Simulation summary

Crystal & Symmetry & Functional & Cell volume per atom [Å³/atom] \\
\hline
ZnMnGeO₄ & Pnma, orthorhombic & r²SCAN+U & 12 \\